crystal  space group  method  remark  result
tetragonal Pd5AgV2  I4/mmm  GGA-PBEsol  not the ground state  elastic constant C13 157.1 GPa; elastic constant C33 276.9 GPa; elastic constant C44 112.4 GPa; largest spin moment on one atom 1.689 μB; Poisson's ratio (Hill average) 0.304; longitudinal speed of sound in a polycrystal 5.399 km/s
Al7AsSb6  R3m  GGA-PBEsol  -  elastic constant C13 30.30 GPa; elastic constant C33 107.5 GPa; elastic constant C44 26.44 GPa; Poisson's ratio (Hill average) 0.272; Vickers hardness (empirical estimate) 4.503 GPa; longitudinal speed of sound in a polycrystal 4.775 km/s
rhombohedral BiHgAs  R3m  GGA-PBEsol  -  elastic constant C13 15.17 GPa; elastic constant C33 28.68 GPa; elastic constant C44 12.59 GPa; Poisson's ratio (Hill average) 0.294; longitudinal speed of sound in a polycrystal 2.061 km/s; transverse speed of sound in a polycrystal 1.113 km/s
ReWSe2Te2  P3m1  rVV10  -  elastic constant C13 19.93 GPa; elastic constant C33 53.30 GPa; elastic constant C44 15.56 GPa; largest spin moment on one atom 0.565 μB; Poisson's ratio (Hill average) 0.294
HfPtPd2  P4/mmm  GGA-PBEsol  -  elastic constant C13 162.1 GPa; elastic constant C33 329.5 GPa; elastic constant C44 123.8 GPa; Poisson's ratio (Hill average) 0.293; longitudinal speed of sound in a polycrystal 4.833 km/s; transverse speed of sound in a polycrystal 2.616 km/s
tetragonal BiNbHf2  P4/mmm  GGA-PBEsol  -  elastic constant C13 81.24 GPa; elastic constant C33 201.7 GPa; elastic constant C44 67.26 GPa; Poisson's ratio (Hill average) 0.281; longitudinal speed of sound in a polycrystal 4.022 km/s; transverse speed of sound in a polycrystal 2.218 km/s
rhombohedral AlZnAsS  R3m  WC  -  elastic constant C13 40.26 GPa; elastic constant C33 133.9 GPa; elastic constant C44 29.63 GPa; Poisson's ratio (Hill average) 0.291; longitudinal speed of sound in a polycrystal 5.500 km/s; transverse speed of sound in a polycrystal 2.988 km/s
tetragonal MgBeSi2P4  I-4  GGA-PBEsol  -  elastic constant C13 66.18 GPa; elastic constant C33 129.4 GPa; elastic constant C44 59.49 GPa; Poisson's ratio (Hill average) 0.273; longitudinal speed of sound in a polycrystal 7.858 km/s; transverse speed of sound in a polycrystal 4.391 km/s
cubic SnCu2Y  Fm-3m  HSE  -  elastic constant C13 69.61 GPa; elastic constant C33 133.0 GPa; elastic constant C44 45.99 GPa; Poisson's ratio (Hill average) 0.309; longitudinal speed of sound in a polycrystal 4.326 km/s; transverse speed of sound in a polycrystal 2.273 km/s
In4AlP5  R3m  GGA-PBEsol  -  elastic constant C13 39.83 GPa; elastic constant C33 132.5 GPa; elastic constant C44 30.02 GPa; Poisson's ratio (Hill average) 0.290; Vickers hardness (empirical estimate) 5.177 GPa; longitudinal speed of sound in a polycrystal 5.149 km/s
Zr2Pt2GeSn  R3m  GGA-PBEsol  -  elastic constant C13 101.1 GPa; elastic constant C33 256.3 GPa; elastic constant C44 60.70 GPa; Poisson's ratio (Hill average) 0.310; longitudinal speed of sound in a polycrystal 4.798 km/s; transverse speed of sound in a polycrystal 2.515 km/s
TiRuCuSn  I-4m2  GGA-PBEsol  -  elastic constant C13 173.6 GPa; elastic constant C33 192.0 GPa; elastic constant C44 58.67 GPa; Drude plasma energy (mean over directions) 2.672 eV; Drude plasma energy (in the basal plane) 2.864 eV; Drude plasma energy (along c) 2.241 eV
trigonal Zn2MgP2  P-3m1  GGA-PBEsol  -  elastic constant C13 36.38 GPa; elastic constant C33 141.8 GPa; elastic constant C44 31.25 GPa; Poisson's ratio (Hill average) 0.271; longitudinal speed of sound in a polycrystal 5.676 km/s; transverse speed of sound in a polycrystal 3.181 km/s
rhombohedral Al4InAs4Sb  R3m  GGA-PBEsol  -  elastic constant C13 34.70 GPa; elastic constant C33 124.5 GPa; elastic constant C44 29.63 GPa; Poisson's ratio (Hill average) 0.275; Vickers hardness (empirical estimate) 5.105 GPa; longitudinal speed of sound in a polycrystal 5.051 km/s
CsZnSb  R3m  GGA-PBEsol  -  elastic constant C13 3.52 GPa; elastic constant C33 40.82 GPa; elastic constant C44 1.26 GPa; Poisson's ratio (Hill average) 0.339
Fe2Ni3Pt  P4/mmm  r²SCAN  -  elastic constant C13 180.0 GPa; elastic constant C33 266.2 GPa; elastic constant C44 104.0 GPa; largest spin moment on one atom 3.069 μB; Poisson's ratio (Hill average) 0.344; longitudinal speed of sound in a polycrystal 5.191 km/s
tetragonal Zn2Hg2BeSe5  I-4m2  GGA-PBEsol  -  elastic constant C13 52.14 GPa; elastic constant C33 85.90 GPa; elastic constant C44 31.83 GPa; Poisson's ratio (Hill average) 0.330; longitudinal speed of sound in a polycrystal 3.753 km/s; transverse speed of sound in a polycrystal 1.892 km/s
Pb2HfSnO6  R3  GGA-PBEsol  -  elastic constant C13 23.42 GPa; elastic constant C33 15.60 GPa; elastic constant C44 16.80 GPa; Poisson's ratio (Hill average) 0.251; longitudinal speed of sound in a polycrystal 2.886 km/s; transverse speed of sound in a polycrystal 1.665 km/s
tetragonal Zn2CoY3  P4/mmm  GGA-PBEsol  -  elastic constant C13 56.78 GPa; elastic constant C33 103.6 GPa; elastic constant C44 38.91 GPa; largest spin moment on one atom 0.818 μB; Poisson's ratio (Hill average) 0.297; longitudinal speed of sound in a polycrystal 4.414 km/s
rhombohedral AuScO2  R-3m  GGA-PBEsol  -  elastic constant C13 119.0 GPa; elastic constant C33 386.3 GPa; elastic constant C44 18.48 GPa; Poisson's ratio (Hill average) 0.368; longitudinal speed of sound in a polycrystal 4.986 km/s; transverse speed of sound in a polycrystal 2.276 km/s
trigonal Nb2FeSr3O9  P-3m1  r²SCAN  -  elastic constant C13 116.8 GPa; elastic constant C33 276.7 GPa; elastic constant C44 71.93 GPa; largest spin moment on one atom 3.778 μB; Poisson's ratio (Hill average) 0.301; longitudinal speed of sound in a polycrystal 6.914 km/s
rhombohedral Ni3Sr  R-3m  GGA-PBEsol  -  elastic constant C13 19.34 GPa; elastic constant C33 135.5 GPa; elastic constant C44 14.36 GPa; Poisson's ratio (Hill average) 0.297
trigonal Zn3Mg3S2Te4  P3m1  GGA-PBEsol  -  elastic constant C13 30.90 GPa; elastic constant C33 87.87 GPa; elastic constant C44 11.54 GPa; Poisson's ratio (Hill average) 0.347; longitudinal speed of sound in a polycrystal 3.982 km/s; transverse speed of sound in a polycrystal 1.926 km/s
rhombohedral Y2GeS  R-3m  HSE  -  elastic constant C13 46.42 GPa; elastic constant C33 126.9 GPa; elastic constant C44 62.87 GPa; Poisson's ratio (Hill average) 0.233; longitudinal speed of sound in a polycrystal 5.203 km/s; transverse speed of sound in a polycrystal 3.068 km/s